First-principles data

When PdPt11Te6 [P1] (close pair) is calculated with DFT-PBEsol, the density of electronic states g(E) within roughly 0.4 eV on either side of the Fermi level is 0.470 states/eV per atom. We ran DFT-r2SCAN on Mn₅Te₄ [I4/m] and found that its density of electronic states g(E) within roughly 0.4 eV on either side of the Fermi level is 0.735 states/eV per atom, its spin polarisation of the electronic states near the Fermi level is -1.50 % and its largest single-site spin moment (m_max) is 3.256 Bohr magnetons. We ran DFT-PBEsol on Ca2Pd3Ga [R-3m] and found that its density of electronic states g(E) within roughly 0.4 eV on either side of the Fermi level is 0.389 states/eV per atom. We ran r²SCAN+rVV10 on La at the Nb position (LaNb) in δ′-NbN (site fraction 1/18) and found that its density of electronic states g(E) within roughly 0.4 eV on either side of the Fermi level is 0.259 states/eV per atom. When Co at the Rh position (CoRh) in Ir₂Rh [Immm] (site fraction 1/9) is calculated with DFT-PBEsol, the density of electronic states g(E) within roughly 0.4 eV on either side of the Fermi level is 1.043 states/eV per atom, the spin polarisation of the electronic states near the Fermi level is 0.45 % and the largest single-site spin moment (m_max) is 0.429 Bohr magnetons. We ran HISS on Hf9BiSi5 [C2/m] (far pair) and found that its density of electronic states g(E) within roughly 0.4 eV on either side of the Fermi level is 0.416 states/eV per atom. We ran MS1 on Heusler MgNi2In [Fm-3m] and found that its density of electronic states g(E) within roughly 0.4 eV on either side of the Fermi level is 0.610 states/eV per atom. We ran HSEsol on Mn at the Mo position (MnMo) (8-fold site) in TaMo₄ [I4/mmm] (site fraction 1/20) and found that its density of electronic states g(E) within roughly 0.4 eV on either side of the Fermi level is 0.390 states/eV per atom, its spin polarisation of the electronic states near the Fermi level is 12.27 %, its net spin magnetisation per cell is 2.393 Bohr magnetons and its largest single-site spin moment (m_max) is 3.855 Bohr magnetons. When a neutral Pt vacancy in Pt3Ag5 [R-3m] (32-atom cell) is calculated with DFT-PBEsol, the density of electronic states g(E) within roughly 0.4 eV on either side of the Fermi level is 0.451 states/eV per atom. When Ga at the Al position (GaAl) in NiAl [I4₁/amd] (site fraction 1/18) is calculated with DFT-PBEsol, the density of electronic states g(E) within roughly 0.4 eV on either side of the Fermi level is 0.279 states/eV per atom. We ran DFT-PBEsol on Ge at the Ga position (GeGa) in Sc₂AgGa [P4/mmm] (site fraction 1/8) and found that its density of electronic states g(E) within roughly 0.4 eV on either side of the Fermi level is 0.762 states/eV per atom. When Ba₆PdAu₂Ag [R3] is calculated with DFT-HSE06, the density of electronic states g(E) within roughly 0.4 eV on either side of the Fermi level is 0.558 states/eV per atom.